Q: What does r2SCAN+rVV10+SOC give for UCoGa5 in P4/mmm (+1.5% biaxial strain in the (001) plane)?
A: The density of states within about 0.2 eV of the Fermi level is 0.643 states/eV per atom, the energy relative to the unstrained cell is 5.183 meV/atom and the mean in-plane stress, positive in tension is 3.228 GPa.

Task: estimate the sX-LDA result for A15 Nb3Si (+2.4% uniaxial strain along [001]).
Answer: density of states within about 0.2 eV of the Fermi level 0.943 states/eV per atom

Q: What does LDA (VWN) give for GaGeBi2 in Fm-3m, no. 225 (remark: doubtful)?
A: The density of states within about 0.2 eV of the Fermi level is 0.636 states/eV per atom and the mean Fermi velocity is 9.447 10⁵ m/s.

Q: What does DFT (LDA) give for Cr2TaHfC4 in P2/m (remark: not the ground state)?
A: The density of states within about 0.2 eV of the Fermi level is 0.820 states/eV per atom, the spin polarisation near the Fermi level is 35.29 % and the largest spin moment on one atom is 1.389 μB.

Q: What does DFT (r2SCAN) give for Hf6CdBi2 in P-62m, no. 189?
A: The density of states within about 0.2 eV of the Fermi level is 0.509 states/eV per atom.

Task: estimate the PBEsol+SOC result for ordered InAs0.5P0.5 in P4/mmm, no. 123 (+0.75% shear strain between [001] and [110]).
Answer: density of states within about 0.2 eV of the Fermi level 0.583 states/eV per atom

Q: What does hybrid DFT (HSE06) give for TaAl3 in Fm-3m, no. 225?
A: The density of states within about 0.2 eV of the Fermi level is 0.805 states/eV per atom and the mean Fermi velocity is 4.439 10⁵ m/s.

Task: estimate the optB88-vdW result for Sr2N in R-3m, no. 166 (on the lattice of Ca2N).
Answer: density of states within about 0.2 eV of the Fermi level 0.365 states/eV per atom and mean Fermi velocity 4.093 10⁵ m/s

Task: estimate the hybrid DFT (HSE06) result for MgLi5 in P-62m, no. 189.
Answer: density of states within about 0.2 eV of the Fermi level 0.373 states/eV per atom

Task: estimate the OFR2 result for MnFe2Ni in P4/mmm, no. 123 (+1.6% biaxial strain in the (001) plane) (remark: doubtful).
Answer: density of states within about 0.2 eV of the Fermi level 0.881 states/eV per atom, mean Fermi velocity 3.407 10⁵ m/s, spin polarisation near the Fermi level 12.71 % and largest spin moment on one atom 2.181 μB

Q: What does DFT-PBEsol give for LaNd2SnO in P4/mmm (-2% biaxial strain in the (001) plane) (remark: doubtful: the cells may be in different spin or electronic states, so their differences needn't come from the stated change)?
A: The density of states within about 0.2 eV of the Fermi level is 2.545 states/eV per atom, the spin polarisation near the Fermi level is 83.36 %, the largest spin moment on one atom is 3.257 μB and the energy relative to the unstrained cell is -6.056 meV/atom.

Task: estimate the hybrid DFT (HSE06) result for Mn2Fe3Al4 in P-3m1, no. 164 (at 12 GPa).
Answer: density of states within about 0.2 eV of the Fermi level 0.234 states/eV per atom, spin polarisation near the Fermi level -17.56 % and largest spin moment on one atom 3.665 μB

Task: estimate the MS0 result for TiPt3 in Pmmn (on the lattice of TiAu3) (remark: doubtful: the average over energy may be far from the value at the Fermi level itself, and can even change the other way).
Answer: density of states within about 0.2 eV of the Fermi level 0.570 states/eV per atom

Q: What does DFT (r2SCAN) give for CaMn2O3 in Cmmm, no. 65?
A: The density of states within about 0.2 eV of the Fermi level is 0.251 states/eV per atom, the spin polarisation near the Fermi level is 14.71 % and the largest spin moment on one atom is 3.379 μB.

Q: What does DFT-PBEsol give for PdPt2NiGe2 in P3m1, no. 156?
A: The density of states within about 0.2 eV of the Fermi level is 0.400 states/eV per atom.

Q: What does DFT-PBEsol give for PtAu4Cu3 in Pmmm?
A: The density of states within about 0.2 eV of the Fermi level is 0.330 states/eV per atom, the shear modulus (Hill average) is 42.76 GPa, the Young's modulus (Hill average) is 119.0 GPa, the Poisson's ratio (Hill average) is 0.392, the longitudinal speed of sound in a polycrystal is 3.814 km/s and the transverse speed of sound in a polycrystal is 1.609 km/s.

Q: What does DFT-PBEsol give for Au2CoSn in P4/mmm, no. 123?
A: The density of states within about 0.2 eV of the Fermi level is 1.260 states/eV per atom, the mean Fermi velocity is 2.574 10⁵ m/s, the spin polarisation near the Fermi level is -71.20 % and the largest spin moment on one atom is 1.589 μB.

Q: What does DFT-PBEsol give for MoMnFeZn in F-43m, no. 216 (on the lattice of MoMnFeAl)?
A: The density of states within about 0.2 eV of the Fermi level is 0.943 states/eV per atom, the mean Fermi velocity is 1.832 10⁵ m/s, the spin polarisation near the Fermi level is -77.91 %, the shear modulus (Hill average) is 94.74 GPa, the Young's modulus (Hill average) is 251.3 GPa and the elastic constant C11 is 318.4 GPa.

Task: estimate the hybrid DFT (HSE06) result for Hf3Ga2 in P4/mbm, no. 127 (+2% biaxial strain in the (001) plane).
Answer: density of states within about 0.2 eV of the Fermi level 0.748 states/eV per atom and mean in-plane stress, positive in tension 0.511 GPa

Task: estimate the DFT-PBEsol result for Fe4CoGa5 in P4/mmm (-2% biaxial strain in the (001) plane).
Answer: density of states within about 0.2 eV of the Fermi level 0.976 states/eV per atom, spin polarisation near the Fermi level -67.55 %, largest spin moment on one atom 0.713 μB, energy relative to the unstrained cell 7.626 meV/atom and mean in-plane stress, positive in tension -5.026 GPa

Q: What does r2SCAN+rVV10 give for CoNiCuAl2 in P3m1, no. 156?
A: The density of states within about 0.2 eV of the Fermi level is 0.540 states/eV per atom.

Task: estimate the PBEsol+SOC result for BiVCl6 in R-3, no. 148.
Answer: density of states within about 0.2 eV of the Fermi level 0.713 states/eV per atom, largest spin moment on one atom 1.816 μB and largest orbital moment on one atom, in size 0.074 μB

Task: estimate the r2SCAN+rVV10 result for SnReTe4 in P2/m.
Answer: density of states within about 0.2 eV of the Fermi level 0.438 states/eV per atom

Q: What does DFT-PBEsol give for Sr4Au3Sb in I4/mmm, no. 139?
A: The density of states within about 0.2 eV of the Fermi level is 0.550 states/eV per atom.